Computed values

[HSE06 with independent particles] Cd4BeTe5 (space group I-4), wavelength: 867: optical absorption coefficient at 867 nm (HSE06 bands) = 0 per μm, electronic dielectric constant ε∞ (HSE06, IPA) = 6.81